Relaxed structures from a DFT study of Ga on Al's site near the interface of Al2O3 on GaN(0001)

They can include metastable forms and reference structures, such as a clean host or a free molecule. Learned potentials proposed many of the starting structures, and made any amorphous part.

A periodic cell (Al51Ga76H4N75O79, charge -1, net moment 1 μB), relaxed in r2SCAN:
285
Lattice="11.4785 0 0 -0.4415 11.47 0 -0.3313 -0.3754 23.6772" pbc="T T T"
N 7.858 5.504 0.032
N 0.791 10.092 0.023
N 8.737 2.459 0.101
N 2.529 4.007 0.09
N 10.949 4.797 0.089
N 6.96 8.555 0.144
N 6.538 0.177 0.223
N 0.335 1.692 0.178
N 4.747 6.268 0.158
N 1.684 7.068 0.243
N 3.905 9.37 0.185
N 10.04 7.84 0.292
N 9.149 10.886 0.29
Ga 5.158 1.49 0.667
Ga 2.156 2.194 0.7
Ga 10.474 3.023 0.746
Ga 7.355 3.743 0.665
Ga 2.541 10.631 0.738
Ga 8.298 0.739 0.847
Ga 4.314 4.474 0.752
Ga 1.213 5.248 0.785
Ga 9.577 6.005 0.79
Ga 6.553 6.752 0.768
Ga 3.48 7.575 0.811
Ga 0.341 8.362 0.826
Ga 5.67 9.834 0.822
Ga 10.964 11.343 0.789
Ga 8.679 9.082 0.889
N 5.184 1.452 2.657
N 2.112 2.209 2.668
N 10.501 2.983 2.704
N 7.394 3.738 2.666
N 4.308 4.499 2.711
N 1.225 5.273 2.73
N 9.611 6.023 2.742
N 6.529 6.796 2.727
N 3.437 7.572 2.748
N 2.539 10.632 2.701
N 10.953 11.384 2.732
N 8.286 0.702 2.773
N 0.354 8.341 2.761
N 8.72 9.098 2.808
N 5.648 9.865 2.757
Ga 3.432 0.945 3.339
Ga 0.351 1.709 3.349
Ga 5.641 3.224 3.329
Ga 6.506 0.196 3.364
Ga 8.728 2.496 3.361
Ga 2.546 3.987 3.351
Ga 10.941 4.758 3.377
Ga 7.84 5.507 3.353
Ga 4.762 6.282 3.355
Ga 1.671 7.052 3.385
Ga 10.059 7.81 3.383
Ga 6.953 8.577 3.403
Ga 3.868 9.366 3.366
Ga 0.795 10.123 3.397
Ga 9.178 10.894 3.393
N 6.517 0.193 5.315
N 3.426 0.947 5.301
N 0.347 1.705 5.31
N 8.74 2.481 5.321
N 5.644 3.234 5.293
N 2.541 3.995 5.312
N 10.943 4.759 5.332
N 7.849 5.527 5.307
N 4.759 6.3 5.309
N 1.664 7.053 5.334
N 10.063 7.818 5.334
N 6.965 8.598 5.345
N 3.867 9.368 5.319
N 0.785 10.118 5.342
N 9.184 10.893 5.341
Ga 5.187 1.459 5.949
Ga 7.407 3.748 5.947
Ga 4.315 4.509 5.923
Ga 6.53 6.805 5.944
Ga 3.431 7.578 5.945
Ga 11.39 -0.071 5.986
Ga 8.287 0.693 5.957
Ga 2.103 2.214 5.966
Ga 10.509 2.975 5.973
Ga 1.225 5.271 5.981
Ga 9.613 6.034 5.958
Ga 0.345 8.332 5.981
Ga 8.746 9.102 5.967
Ga 5.634 9.881 5.957
Ga 2.546 10.641 5.971
N -0.076 -0.077 7.946
N 8.287 0.683 7.915
N 5.176 1.466 7.905
N 2.096 2.217 7.933
N 10.517 2.969 7.938
N 7.414 3.754 7.902
N 4.315 4.525 7.874
N 9.61 6.036 7.91
N 6.541 6.828 7.89
N 3.426 7.589 7.896
N 0.348 8.329 7.938
N 8.766 9.105 7.918
N 5.633 9.897 7.908
N 2.537 10.646 7.927
N 1.218 5.275 7.956
Ga 8.738 2.465 8.534
Ga 5.637 3.252 8.504
Ga 2.57 3.995 8.539
Ga 7.847 5.545 8.547
Ga 4.768 6.318 8.481
Ga 6.981 8.629 8.508
Ga 3.867 9.374 8.535
Ga 6.51 0.214 8.559
Ga 3.42 0.952 8.577
Ga 0.348 1.688 8.62
Ga 10.907 4.766 8.576
Ga 1.678 7.071 8.571
Ga 10.066 7.803 8.579
Ga 0.79 10.101 8.603
Ga 9.191 10.894 8.569
N 5.639 3.273 10.448
N 4.784 6.343 10.406
N 6.994 8.678 10.442
N 6.478 0.262 10.527
N 8.741 2.464 10.476
N 2.606 3.994 10.511
N 7.82 5.551 10.509
N 10.071 7.774 10.535
N 3.862 9.387 10.482
N 9.211 10.905 10.517
N 3.397 0.961 10.554
N 0.343 1.658 10.632
N 10.877 4.769 10.556
N 1.699 7.049 10.559
N 0.808 10.049 10.573
Ga 7.412 3.744 11.035
Ga 1.224 5.238 11.004
Ga 5.142 1.546 11.141
Ga 10.473 2.957 11.133
Ga 4.381 4.589 11.066
Ga 6.517 6.882 11.06
Ga 3.488 7.599 11.092
Ga 8.775 9.126 11.085
Ga 5.641 9.921 11.065
Ga 8.285 0.684 11.178
Ga 2.098 2.247 11.195
Ga 0.34 8.265 11.238
Ga 2.551 10.629 11.18
Ga -0.077 -0.178 11.281
Ga 9.535 6.045 11.282
H 8.297 0.635 12.711
O 1.156 5.03 12.841
O 6.586 7.381 12.827
O 7.361 3.406 12.876
O 4.808 4.833 12.911
O 3.864 7.503 12.9
O 9.058 8.987 12.918
O 5.377 9.938 12.892
O 4.759 2.091 12.968
O 1.896 2.472 13.118
O 10.425 3.018 13.065
O 8.993 6.149 13.126
O 0.23 7.906 13.142
O -0.297 10.733 13.077
O 2.655 10.882 13.066
Al 8.138 7.688 13.66
Al 5.718 3.452 13.751
Al 0.539 3.59 13.794
Al 5.315 8.322 13.815
Al 8.781 2.92 13.889
Al 3.992 6.065 13.94
Al 0.84 6.42 13.897
Al 4.225 10.781 13.962
Al 3.347 2.234 14.116
Al 10.554 9.216 14.064
Ga 1.151 11.209 14.296
O 8.673 1.342 14.74
O -0.364 5.439 14.74
O 2.402 6.218 14.784
Al 9.336 5.768 14.918
O 6.962 8.602 14.87
O 5.558 0.462 14.954
O 4.15 3.619 14.976
O 4.246 9.354 14.999
O 5.096 6.827 15.053
O 9.594 7.666 15.103
O 3.12 0.824 15.192
O 0.399 0.884 15.182
O 6.688 2.985 15.225
O 9.032 4.018 15.2
O 0.692 9.631 15.245
O 9.452 10.251 15.222
Al 10.138 0.503 15.385
O 0.869 3.428 15.535
Al 7.046 1.159 15.569
O 7.524 5.914 15.648
Al 7.988 9.601 15.956
Al 6.505 7.291 16.138
Al 7.502 4.209 16.32
Al 4.51 0.84 16.496
Al -0.115 4.814 16.458
O 7.27 11.073 16.542
Al 2.353 6.418 16.551
Al 0.545 2.001 16.678
Al 4.357 3.945 16.718
Al 4.027 9.101 16.69
O 10.291 1.352 16.904
O 2.514 8.167 16.866
Al 0.974 9.158 16.908
O 9.745 5.767 16.951
O 0.742 6.208 17.03
Al 9.637 7.546 17.032
O 7.976 8.234 17.103
O 6.159 1.413 17.173
O 3.836 2.359 17.292
O 5.935 4.507 17.368
O 3.275 5.196 17.425
O 5.309 8.018 17.351
O 10.788 8.85 17.434
O 3.957 10.735 17.429
O -0.214 3.478 17.675
O 8.488 3.775 17.805
Al 7.167 0.358 18.065
O 1.493 1.389 18.105
Al 9.609 2.458 18.083
O 1.564 9.879 18.479
Al 9.083 5.325 18.687
O 8.484 1.182 18.789
Al 3.294 2.326 18.968
O 9.718 7.196 18.998
Al 5.066 7.661 19.072
Al 10.259 9.27 19.113
Al 1.51 -0.009 19.213
Al 5.898 4.633 19.194
O 5.896 10.786 19.224
O 2.107 3.668 19.336
O 8.667 10.095 19.336
Al 4.079 10.653 19.343
O -0.643 10.988 19.305
Al 2.925 5.3 19.372
O 4.648 6.001 19.439
O 3.741 8.81 19.393
Al 0.278 3.439 19.461
O 1.691 6.639 19.491
O 3.39 0.608 19.589
O 10.558 2.134 19.613
O 10.653 4.922 19.61
Al 1.941 8.443 19.649
Al 9.844 0.463 19.696
O 4.799 3.276 19.671
O 7.537 5.211 19.698
Al -0.18 6.648 19.817
O 6.493 8.087 19.935
Al 7.097 9.683 19.861
O 0.119 8.499 20.071
O 1.571 -0.269 21.131
O 6.718 2.071 21.339
O 0.548 3.604 21.347
O 3.047 5.116 21.303
O 3.974 10.62 21.308
O 9.289 0.598 21.424
O 3.401 2.282 21.548
O 5.807 4.769 21.53
O 2.042 8.667 21.464
Al 5.236 2.939 21.554
O 8.941 3.851 21.586
Al 7.601 5.131 21.642
O 10.82 6.359 21.583
O 7.225 9.753 21.63
Al 3.163 0.457 21.67
O 8.026 6.922 21.72
O 4.821 7.644 21.734
O 10.016 9.266 21.728
Al 0.468 9.595 21.754
Al 8.338 2.124 21.887
Al 2.24 3.635 21.89
Al 10.597 4.54 21.856
Al 6.628 8.062 21.886
Al 4.476 5.892 21.972
Al 3.664 9.009 22.014
Al 9.632 7.532 22.145
Al 8.746 10.463 22.155
H -0.012 1.297 22.833
H 6.244 -0.224 22.879
H 1.341 6.721 22.9
N 3.092 0.512 23.642
N 5.257 2.87 23.642

A periodic cell (Al51Ga76H4N75O79), relaxed in HSE06:
285
Lattice="11.4785 0 0 -0.4415 11.47 0 -0.3313 -0.3754 23.6772" pbc="T T T"
N 7.856 5.505 0.047
N 0.79 10.092 0.036
N 8.736 2.458 0.115
N 2.528 4.007 0.095
N 10.948 4.795 0.098
N 6.536 0.177 0.238
N 0.334 1.692 0.195
N 4.745 6.27 0.169
N 6.957 8.557 0.154
N 3.901 9.369 0.189
N 1.681 7.069 0.257
N 10.038 7.84 0.3
N 9.149 10.887 0.294
Ga 5.157 1.49 0.672
Ga 2.156 2.196 0.703
Ga 7.353 3.744 0.668
Ga 2.541 10.631 0.74
Ga 10.473 3.023 0.754
Ga 4.312 4.476 0.755
Ga 1.213 5.247 0.788
Ga 9.576 6.005 0.791
Ga 6.551 6.753 0.77
Ga 3.477 7.576 0.816
Ga 0.338 8.362 0.831
Ga 5.665 9.833 0.825
Ga 10.962 11.343 0.795
Ga 8.298 0.737 0.852
Ga 8.678 9.084 0.889
N 5.182 1.452 2.667
N 2.111 2.21 2.676
N 10.5 2.984 2.715
N 7.393 3.738 2.676
N 4.306 4.501 2.719
N 1.224 5.273 2.738
N 9.611 6.024 2.749
N 6.527 6.797 2.734
N 2.538 10.633 2.708
N 10.951 11.384 2.74
N 8.285 0.702 2.781
N 3.435 7.573 2.756
N 0.352 8.342 2.769
N 8.719 9.1 2.812
N 5.645 9.865 2.764
Ga 3.43 0.946 3.341
Ga 5.639 3.226 3.33
Ga 6.505 0.196 3.364
Ga 0.349 1.709 3.351
Ga 8.726 2.497 3.363
Ga 2.545 3.988 3.353
Ga 10.94 4.76 3.378
Ga 7.839 5.509 3.352
Ga 4.76 6.284 3.355
Ga 1.669 7.053 3.386
Ga 10.056 7.811 3.382
Ga 6.952 8.578 3.402
Ga 3.866 9.368 3.367
Ga 0.793 10.123 3.398
Ga 9.177 10.894 3.394
N 6.514 0.196 5.318
N 3.423 0.95 5.306
N 0.345 1.707 5.315
N 8.739 2.483 5.325
N 5.641 3.236 5.296
N 2.538 3.997 5.318
N 10.942 4.761 5.336
N 7.847 5.529 5.309
N 4.756 6.302 5.312
N 1.662 7.054 5.338
N 10.061 7.82 5.335
N 6.963 8.601 5.346
N 3.864 9.37 5.322
N 0.783 10.12 5.346
N 9.182 10.895 5.345
Ga 5.185 1.461 5.947
Ga 7.405 3.751 5.944
Ga 4.313 4.512 5.921
Ga 6.529 6.808 5.942
Ga 3.43 7.58 5.943
Ga 11.388 -0.069 5.984
Ga 8.285 0.695 5.955
Ga 2.101 2.216 5.966
Ga 10.507 2.977 5.971
Ga 1.223 5.273 5.98
Ga 9.61 6.037 5.955
Ga 0.343 8.333 5.978
Ga 8.744 9.104 5.964
Ga 5.632 9.883 5.953
Ga 2.544 10.643 5.97
N -0.077 -0.075 7.945
N 8.286 0.686 7.913
N 5.174 1.469 7.902
N 2.094 2.22 7.934
N 10.518 2.971 7.936
N 7.411 3.757 7.898
N 4.312 4.527 7.871
N 9.608 6.038 7.907
N 6.54 6.83 7.888
N 3.425 7.591 7.895
N 0.347 8.331 7.934
N 8.764 9.107 7.915
N 5.632 9.899 7.904
N 2.535 10.649 7.925
N 1.217 5.277 7.956
Ga 8.736 2.47 8.527
Ga 5.635 3.255 8.499
Ga 2.569 3.998 8.537
Ga 7.845 5.548 8.543
Ga 4.768 6.319 8.479
Ga 6.978 8.632 8.504
Ga 3.866 9.377 8.53
Ga 6.508 0.216 8.554
Ga 3.418 0.955 8.574
Ga 0.346 1.69 8.618
Ga 10.904 4.77 8.572
Ga 1.676 7.074 8.566
Ga 10.064 7.806 8.573
Ga 0.788 10.102 8.599
Ga 9.189 10.895 8.565
N 5.635 3.278 10.439
N 4.784 6.343 10.403
N 6.991 8.686 10.436
N 6.474 0.266 10.518
N 3.392 0.967 10.547
N 8.74 2.475 10.464
N 2.602 3.999 10.505
N 10.875 4.773 10.548
N 7.816 5.555 10.502
N 1.699 7.052 10.55
N 10.07 7.778 10.525
N 3.859 9.391 10.472
N 9.209 10.908 10.512
N 0.341 1.663 10.627
N 0.807 10.05 10.565
Ga 7.407 3.747 11.031
Ga 1.221 5.243 11.002
Ga 5.14 1.55 11.13
Ga 10.469 2.962 11.132
Ga 4.38 4.59 11.067
Ga 6.517 6.889 11.058
Ga 3.49 7.603 11.084
Ga 8.773 9.128 11.083
Ga 5.636 9.925 11.066
Ga 8.283 0.695 11.164
Ga 2.096 2.253 11.196
Ga 0.338 8.266 11.233
Ga 2.55 10.632 11.175
Ga -0.079 -0.179 11.276
Ga 9.53 6.051 11.274
H 8.309 0.665 12.703
O 1.148 5.033 12.832
O 6.593 7.395 12.819
O 7.354 3.405 12.864
O 4.791 4.824 12.913
O 3.874 7.511 12.885
O 9.066 8.983 12.908
O 5.361 9.95 12.887
O 4.758 2.084 12.95
O 1.901 2.48 13.112
O 10.419 3.024 13.053
O 8.999 6.155 13.113
O 0.238 7.899 13.127
O -0.288 10.731 13.067
O 2.648 10.879 13.052
Al 8.146 7.69 13.66
Al 5.714 3.439 13.754
Al 0.529 3.599 13.795
Al 5.322 8.337 13.813
Al 8.767 2.919 13.891
Al 4.004 6.084 13.929
Al 0.843 6.418 13.898
Al 4.211 10.793 13.97
Al 3.353 2.216 14.107
Al 10.557 9.213 14.06
Ga 1.15 11.191 14.302
O 8.687 1.337 14.733
O -0.361 5.433 14.728
O 2.414 6.215 14.77
O 5.57 0.466 14.947
Al 9.339 5.771 14.913
O 6.971 8.609 14.862
O 4.171 3.579 14.979
O 5.106 6.843 15.04
O 4.25 9.362 14.998
O 9.594 7.665 15.093
O 3.143 0.791 15.167
O 0.412 0.871 15.194
O 6.714 2.98 15.211
O 9.033 4.025 15.189
O 0.689 9.613 15.239
O 9.463 10.252 15.212
Al 10.147 0.502 15.39
O 0.853 3.421 15.53
Al 7.061 1.153 15.565
O 7.527 5.919 15.646
Al 8.003 9.6 15.947
Al 6.513 7.301 16.13
Al 7.511 4.211 16.315
Al 4.529 0.83 16.493
Al -0.115 4.814 16.454
Al 2.364 6.409 16.541
O 7.289 11.073 16.535
Al 0.544 2.002 16.686
Al 4.364 3.925 16.721
Al 4.032 9.098 16.689
O 10.297 1.36 16.901
O 9.75 5.763 16.942
O 2.522 8.16 16.856
Al 0.973 9.133 16.903
O 0.748 6.214 16.997
Al 9.636 7.538 17.034
O 7.981 8.236 17.092
O 6.173 1.403 17.163
O 3.842 2.339 17.291
O 5.313 8.014 17.349
O 5.94 4.491 17.363
O 3.278 5.18 17.417
O 10.785 8.843 17.434
O 3.964 10.73 17.431
O -0.204 3.483 17.68
O 8.497 3.777 17.8
Al 7.178 0.348 18.058
O 1.5 1.394 18.116
Al 9.614 2.458 18.085
O 1.556 9.866 18.474
Al 9.087 5.319 18.689
O 8.493 1.175 18.784
Al 3.282 2.317 18.962
O 9.718 7.177 18.99
Al 5.065 7.662 19.072
Al 10.269 9.279 19.109
Al 1.515 -0.017 19.213
Al 5.896 4.628 19.187
O 5.902 10.784 19.222
Al 4.082 10.649 19.343
O -0.641 10.993 19.306
O 2.109 3.665 19.35
Al 2.928 5.296 19.375
O 4.649 6 19.433
O 3.738 8.808 19.397
O 8.676 10.089 19.359
Al 0.279 3.438 19.467
O 1.684 6.634 19.486
O 3.387 0.6 19.594
O 10.556 2.137 19.614
O 10.652 4.917 19.62
Al 9.846 0.466 19.703
O 4.794 3.278 19.673
O 7.535 5.198 19.701
Al 1.936 8.438 19.651
Al -0.187 6.644 19.821
O 6.484 8.095 19.946
Al 7.1 9.685 19.872
O 0.111 8.494 20.075
O 1.573 -0.277 21.135
O 3.05 5.116 21.308
O 3.972 10.616 21.312
O 9.287 0.601 21.431
O 6.717 2.084 21.359
O 0.549 3.605 21.355
O 5.804 4.77 21.543
O 2.035 8.661 21.466
O 3.406 2.277 21.559
Al 5.232 2.946 21.553
O 8.94 3.852 21.603
Al 7.598 5.128 21.642
O 10.811 6.357 21.588
O 7.229 9.749 21.64
Al 3.162 0.453 21.67
O 8.021 6.919 21.73
O 4.819 7.642 21.746
O 10.023 9.264 21.747
Al 0.468 9.593 21.759
Al 8.335 2.127 21.9
Al 2.243 3.634 21.886
Al 10.596 4.54 21.858
Al 6.625 8.061 21.891
Al 4.476 5.891 21.98
Al 3.657 9.006 22.012
Al 9.628 7.53 22.151
Al 8.75 10.462 22.155
H 6.243 -0.226 22.896
H -0.015 1.299 22.853
H 1.336 6.722 22.916
N 3.09 0.513 23.653
N 5.255 2.871 23.661

A periodic cell (Al51Ga76H4N75O79), relaxed in HSE06:
285
Lattice="11.4785 0 0 -0.4415 11.47 0 -0.3313 -0.3754 23.6772" pbc="T T T"
N 7.856 5.498 0.045
N 0.791 10.088 0.043
N 8.737 2.459 0.122
N 2.522 4.006 0.069
N 10.951 4.784 0.127
N 6.535 0.173 0.238
N 0.332 1.689 0.197
N 4.744 6.267 0.178
N 6.957 8.556 0.157
N 3.9 9.365 0.187
N 1.679 7.063 0.258
N 10.039 7.834 0.297
N 9.151 10.893 0.283
Ga 5.154 1.484 0.673
Ga 2.155 2.197 0.699
Ga 7.348 3.74 0.677
Ga 4.305 4.468 0.749
Ga 2.542 10.628 0.744
Ga 10.472 3.01 0.776
Ga 1.223 5.242 0.799
Ga 9.573 6.004 0.804
Ga 6.552 6.752 0.775
Ga 3.475 7.575 0.823
Ga 0.337 8.357 0.837
Ga 5.662 9.829 0.828
Ga 10.962 11.338 0.8
Ga 8.295 0.732 0.855
Ga 8.68 9.088 0.886
N 5.181 1.444 2.664
N 2.109 2.204 2.671
N 10.499 2.974 2.725
N 7.392 3.73 2.676
N 4.303 4.491 2.712
N 1.225 5.263 2.742
N 6.528 6.788 2.734
N 2.537 10.624 2.708
N 10.95 11.375 2.741
N 8.285 0.693 2.78
N 9.609 6.016 2.754
N 3.433 7.564 2.758
N 0.35 8.331 2.77
N 8.719 9.093 2.808
N 5.644 9.856 2.764
Ga 3.429 0.938 3.341
Ga 5.636 3.217 3.331
Ga 6.504 0.187 3.367
Ga 0.351 1.698 3.358
Ga 8.723 2.486 3.371
Ga 2.545 3.977 3.36
Ga 10.939 4.751 3.386
Ga 7.837 5.5 3.361
Ga 4.759 6.273 3.357
Ga 1.669 7.044 3.393
Ga 10.054 7.804 3.389
Ga 6.953 8.569 3.405
Ga 3.865 9.358 3.372
Ga 0.793 10.113 3.401
Ga 9.176 10.885 3.399
N 6.515 0.181 5.315
N 3.421 0.935 5.301
N 0.345 1.692 5.316
N 8.737 2.47 5.327
N 5.641 3.223 5.292
N 2.537 3.982 5.318
N 10.94 4.748 5.339
N 7.846 5.515 5.313
N 4.757 6.288 5.31
N 1.661 7.04 5.34
N 10.059 7.806 5.339
N 6.963 8.586 5.346
N 3.864 9.355 5.323
N 0.781 10.104 5.344
N 9.181 10.88 5.346
Ga 5.184 1.447 5.945
Ga 4.313 4.497 5.924
Ga 6.528 6.793 5.949
Ga 3.43 7.564 5.948
Ga 11.388 -0.086 5.99
Ga 8.285 0.681 5.961
Ga 2.101 2.199 5.971
Ga 10.506 2.962 5.976
Ga 7.403 3.737 5.952
Ga 1.222 5.259 5.985
Ga 9.608 6.022 5.965
Ga 0.341 8.319 5.985
Ga 8.742 9.09 5.972
Ga 5.633 9.869 5.957
Ga 2.542 10.628 5.971
N -0.078 -0.099 7.945
N 8.29 0.669 7.913
N 5.175 1.45 7.891
N 2.094 2.198 7.931
N 10.517 2.951 7.937
N 7.411 3.738 7.902
N 4.312 4.508 7.868
N 9.605 6.018 7.915
N 6.539 6.811 7.894
N 3.425 7.57 7.897
N 0.345 8.309 7.938
N 8.761 9.088 7.921
N 5.632 9.881 7.903
N 2.532 10.626 7.919
N 1.214 5.258 7.955
Ga 8.736 2.451 8.537
Ga 5.633 3.231 8.503
Ga 2.569 3.977 8.535
Ga 4.767 6.297 8.486
Ga 6.975 8.613 8.514
Ga 3.865 9.36 8.53
Ga 6.51 0.202 8.553
Ga 3.423 0.93 8.572
Ga 0.344 1.666 8.621
Ga 10.902 4.747 8.576
Ga 7.841 5.527 8.557
Ga 1.675 7.053 8.57
Ga 10.062 7.786 8.581
Ga 0.788 10.081 8.605
Ga 9.189 10.876 8.572
N 5.631 3.252 10.431
N 4.78 6.317 10.409
N 6.985 8.664 10.446
N 6.485 0.252 10.501
N 3.401 0.926 10.526
N 8.742 2.456 10.474
N 2.599 3.976 10.495
N 7.813 5.533 10.521
N 10.065 7.753 10.533
N 3.858 9.372 10.468
N 9.21 10.881 10.518
N 0.34 1.632 10.618
N 10.874 4.745 10.55
N 1.699 7.027 10.553
N 0.804 10.017 10.57
Ga 7.393 3.717 11.048
Ga 1.222 5.215 10.999
Ga 10.476 2.93 11.141
Ga 4.375 4.555 11.063
Ga 6.509 6.869 11.069
Ga 3.491 7.588 11.077
Ga 8.769 9.106 11.092
Ga 5.632 9.924 11.058
Ga 8.281 0.673 11.168
Ga 5.143 1.522 11.167
Ga 2.12 2.21 11.179
Ga 0.335 8.233 11.243
Ga 2.545 10.61 11.182
Ga 9.534 6.023 11.272
Ga -0.518 11.263 11.282
H 8.326 0.637 12.708
O 1.095 5.021 12.831
O 6.576 7.379 12.838
O 7.323 3.363 12.871
O 4.777 4.774 12.91
O 3.893 7.518 12.879
O 9.056 8.948 12.921
O 5.348 10.009 12.873
O 4.786 1.938 12.951
O 1.858 2.45 13.015
O 10.411 3.009 13.083
O 9.037 6.132 13.138
O 0.211 7.827 13.133
O -0.301 10.676 13.074
O 2.609 10.816 13.062
Al 5.616 3.307 13.745
Al 8.13 7.662 13.667
Al 0.542 3.57 13.775
Al 5.297 8.403 13.801
Al 8.739 2.917 13.888
Al 4.053 6.077 13.897
Al 0.848 6.378 13.924
Al 4.194 10.929 13.945
Al 10.546 9.175 14.074
Ga 1.15 11.075 14.316
Al 2.891 2.381 14.478
O 2.447 6.19 14.731
O 8.678 1.346 14.755
O 6.96 8.628 14.85
O -0.263 5.264 14.854
Al 9.36 5.75 14.917
O 5.592 0.475 15.014
O 4.141 3.589 14.996
O 4.272 9.448 14.973
O 5.075 6.869 15.069
O 9.615 7.635 15.107
O 0.436 0.758 15.249
O 3.141 0.753 15.205
O 6.67 2.99 15.224
O 8.971 4.045 15.175
O 0.651 9.48 15.23
O 9.438 10.263 15.217
O 1.398 3.116 15.318
Al 10.158 0.516 15.397
Al 7.06 1.194 15.595
O 7.533 5.966 15.681
Al 7.96 9.651 15.926
Al 6.493 7.339 16.127
Al 7.46 4.244 16.284
Al 4.542 0.859 16.5
Al 2.485 6.524 16.464
Al 0.658 2.032 16.644
O 7.283 11.109 16.563
Al 4.335 3.961 16.724
Al -0.107 5.176 16.652
Al 4.098 9.194 16.662
O 10.34 1.559 16.814
O 0.77 6.687 16.811
O 2.655 8.225 16.832
Al 0.937 8.886 16.877
O 9.759 5.851 16.973
Al 9.567 7.623 17.038
O 7.939 8.301 17.088
O 6.181 1.457 17.209
O 3.832 2.369 17.298
O 5.911 4.526 17.369
O 3.199 5.215 17.397
O 5.335 8.073 17.358
O 0.136 3.664 17.498
O 10.715 8.898 17.452
O 4.009 10.776 17.473
O 8.506 3.849 17.77
Al 9.51 2.463 18.036
Al 7.148 0.357 18.077
O 1.518 1.418 18.137
O 1.52 9.798 18.446
Al 9.058 5.372 18.714
O 8.497 1.177 18.76
Al 3.295 2.316 18.98
O 9.662 7.205 19.025
Al 5.063 7.689 19.067
Al 10.278 9.337 19.122
Al 1.545 -0.046 19.169
Al 5.883 4.64 19.197
O 5.916 10.797 19.263
O -0.628 11.049 19.296
Al 0.322 3.493 19.367
O 2.153 3.684 19.386
Al 2.919 5.333 19.378
O 4.636 6.018 19.403
O 1.644 6.645 19.441
O 3.738 8.821 19.438
O 8.69 10.135 19.393
Al 4.1 10.654 19.371
O 10.556 2.232 19.469
O 10.703 4.969 19.456
O 3.388 0.587 19.595
Al 9.872 0.525 19.691
O 4.813 3.271 19.682
O 7.525 5.199 19.714
Al 1.928 8.449 19.654
Al -0.227 6.676 19.84
O 6.485 8.104 19.95
Al 7.118 9.688 19.88
O 0.091 8.503 20.094
O 1.58 -0.301 21.125
O 0.529 3.63 21.306
O 3.039 5.154 21.306
O 3.973 10.622 21.331
O 9.328 0.646 21.419
O 6.732 2.098 21.356
O 3.399 2.279 21.544
O 5.795 4.78 21.541
O 2.029 8.639 21.472
Al 5.236 2.945 21.558
O 8.957 3.86 21.591
O 10.767 6.319 21.572
O 7.24 9.759 21.647
Al 3.153 0.451 21.674
Al 7.592 5.131 21.658
O 8.009 6.922 21.734
O 4.822 7.642 21.75
Al 2.233 3.646 21.847
O 10.024 9.267 21.758
Al 0.472 9.589 21.774
Al 8.341 2.142 21.916
Al 10.602 4.518 21.921
Al 6.623 8.071 21.898
Al 4.471 5.899 21.998
Al 3.654 9.002 22.008
Al 8.763 10.485 22.141
Al 9.615 7.53 22.151
H 6.24 -0.235 22.896
H -0.025 1.294 22.856
H 1.347 6.716 22.917
N 3.086 0.512 23.651
N 5.254 2.866 23.654
